Calculated properties

CeIr<sub>3</sub>B<sub>2</sub> (#191) by r2SCAN => shear modulus G 126 GPa, modulus of elasticity 325 GPa
W<sub>3</sub>Al<sub>4</sub>Ge<sub>2</sub> (#5) by r2SCAN => shear modulus G 108 GPa, modulus of elasticity 272 GPa
double perovskite Sr<sub>2</sub>AlSbO<sub>6</sub> by r2SCAN => shear modulus G 118 GPa, modulus of elasticity 290 GPa
AuZn<sub>15</sub>Sn<sub>16</sub>Sb<sub>32</sub> (#81) by PBEsol => shear modulus G 22 GPa, modulus of elasticity 56 GPa
SrCd<sub>4</sub>Sn<sub>2</sub> (#65) by r2SCAN => shear modulus G 13 GPa, modulus of elasticity 35 GPa
Zr<sub>5</sub>TaSi<sub>4</sub> (#127) by r2SCAN => shear modulus G 103 GPa, modulus of elasticity 252 GPa
CuHg<sub>2</sub>InS<sub>4</sub> (#31) by r2SCAN => shear modulus G 20 GPa, modulus of elasticity 54 GPa
LiLa<sub>2</sub>Ge<sub>3</sub> (#69) by r2SCAN+rVV10 => shear modulus G 51 GPa, modulus of elasticity 124 GPa
MnRh7Se36Cl24 (P1) by r2SCAN+rVV10 => shear modulus G 9 GPa, modulus of elasticity 23 GPa
MnRhAl2 (P4/mmm) by r2SCAN+rVV10 => shear modulus G 98 GPa, modulus of elasticity 236 GPa
Ti<sub>5</sub>Sn<sub>5</sub>O<sub>14</sub> (#1) by PBEsol => shear modulus G 31 GPa, modulus of elasticity 78 GPa
ScTa<sub>2</sub>Al<sub>4</sub> (#139) by r2SCAN => shear modulus G 91 GPa, modulus of elasticity 222 GPa
LaRhC<sub>2</sub> (#76) by r2SCAN => shear modulus G 57 GPa, modulus of elasticity 153 GPa
Cd<sub>2</sub>SeS (#156) by r2SCAN+D4 => shear modulus G 15 GPa, modulus of elasticity 42 GPa
BaGa2As2 (P21/c) by r2SCAN => shear modulus G 27 GPa, modulus of elasticity 67 GPa
Ca5Zr3F22 (P21212) by r2SCAN+rVV10 => shear modulus G 43 GPa, modulus of elasticity 113 GPa